Simulation summary

crystal	space group	case	functional	frequency of the lowest Γ-point optical mode (negative values denote imaginary frequencies) [1/cm]
ordered Mg0.5Zn0.5O	R-3m	-0.5% (0001) biaxial strain	DFT-PBE	184.2